antimony sulfide, atomically thin sheet, under an in-plane biaxial strain of +1.5% / HSE06@PBE / EA: 4.0 eV
TiHf3Se4Te4 [P3m1], on the lattice of TiPt3Se4Te4 / rVV10 / computed E_gap: 0.0 eV
orthorhombic GeSi2O6 [C222] / rigid-ion Morse (force field) / mean atomic volume: 15 A^3/atom
Y6WO12 [R-3] / HSE06@PBE / computed E_gap: 4.9 eV
rhombohedral InGaAl2O6 [R3], uniaxial [11-20] strain of +3%, laterally clamped / HSE06@PBE / computed E_gap: 4.5 eV
trigonal Sc3Ga5BAl3N12 [P31m], -2% (10-10) biaxial strain / PET-MAD-S 1.6 (machine-learned potential) / mean atomic volume: 11 A^3/atom
orthorhombic TaSbO5 [Cmcm] / CHGNet 0.3.0 (machine-learned potential) / polycrystalline shear modulus in the Voigt-Reuss-Hill approximation: 52.03 GPa / Young's modulus (Voigt–Reuss–Hill average): 142.0 GPa / isotropic Poisson ratio (VRH): 0.364 / longitudinal sound speed in the polycrystalline material: 6.175 km/s / transverse sound velocity vt of the polycrystalline aggregate: 2.851 km/s / Debye temperature from elastic constants: 395.0 K
Fe4SnGe7 [Amm2] / PBE (remark: doubtful: it includes the strain energy of another functional's geometry) / heat of formation: 0.0 eV atom⁻¹